DFT results

compound & case & functional & Ru partial atomic charge (IAO) [e] & malonate ligand IAO charge [e] & net IAO charge on coordinated hydroxide [e] & average oxo ligand charge (IAO) [e] & net IAO charge on the coordinated water molecule [e] & charge of the most positive hydrogen atom in the intrinsic atomic orbital basis [e] \\
\hline
aqueous-phase [RuO$_2$(C$_3$H$_3$O$_4$)(OH)(H$_2$O)] & trigonal bipyramidal, triplet, ligand bound by 1 carboxyl O, protonated at carboxyl O; ligand, in any protonation state: malonate & ωB97M-V/SMD//B3LYP-D4 with no outer waters & 1.77 & -0.61 & -0.37 & -0.50 & 0.22 & 0.455 \\